MgTiO3 (magnesium metatitanate) (Pnma), on the lattice of MgSiO3
functional: HSE06
calculated band gap E_g: 4.2 eV
measured: unstrained MgTiO3 (R-3): band gap = 3.7 eV (298 K)

YScAg2 (P4/mmm), on the lattice of YScCu2
functional: r²SCAN+D3(BJ)
calculated band gap E_g: 0.0 eV

CsK2As (Fm-3m)
functional: PBEsol
calculated band gap E_g: 1.0 eV

Ti2SeO (P-62m)
functional: vdW-DF-cx
calculated band gap E_g: 0.0 eV

Ba2CuO2F (R-3m)
functional: HSE06
calculated band gap E_g: 4.0 eV

GePbC3 (R-3m)
functional: HSE06
calculated band gap E_g: 0.0 eV

AuBi (Cmcm)
functional: r²SCAN
calculated band gap E_g: 0.0 eV

2H-tungsten(IV) selenide, -1.5% uniaxial strain along [11-20]
functional: GFN1-xTB (tight binding)
calculated band gap E_g: 1.3 eV
measured: WSe2 (P63/mmc): band gap = 1.2 eV (n-type)

Ga2AlN2P (Imm2)
functional: LDA
remark: doubtful: the gap is so narrow that the bands may be crossed or inverted
calculated band gap E_g: 0.1 eV

rhombohedral elemental bismuth
functional: r²SCAN
calculated band gap E_g: 0.0 eV
measured: smallest direct gap = 0.01 eV (semimetal, gap at L point, approximate)

Nb2PdSi2 (Immm)
functional: HSE12s
calculated band gap E_g: 0.0 eV

ordered Mg0.8Zn0.2O (R3m)
functional: HSE06
calculated band gap E_g: 3.9 eV

Sn3SeS5 (P3m1), -0.75% biaxial strain in the (0001) plane
functional: GW (G0W0@HSE06)
calculated band gap E_g: 1.9 eV

Cu2ScInW4O16 (C2)
functional: rMS-RPBEl
calculated band gap E_g: 1.0 eV

PtFe2 (Fm-3m)
functional: HSE06
calculated band gap E_g: 0.0 eV

CuCd2GaSe4 (I-4)
functional: DD-r²SCANH
calculated band gap E_g: 1.3 eV